DFT results

Crystal & System & Method & Remark & Result \\
\hline
amorphous InGaZnO4 with OH (rearranged, 1.7 HF adsorbed per nm²) & 1.16 nm² cell & rev-vdW-DF2//r²SCAN+rVV10 & a rebuilt layer, which a real surface needn't reach; one patch of a glass that a learned potential made & ΔV_vac relative to the unmodified surface, referenced to the bulk-like potential in the slab interior 0.02 eV \\
α-cristobalite SiO2(101) with 4.9 single silanols per nm² & Zr atom (bonded to 4 I, and to O of the surface) of intact adsorbed ZrI4, coverage 0.61 per nm² & HSE06 ΔSCF on r²SCAN+rVV10 geometries & not checked against measurements; less sure for a transition metal in a compound & ΔBE(Zr 3d5/2) vs. gas-phase ZrI4 (reference Zr bonded to 4 I) -0.63 eV \\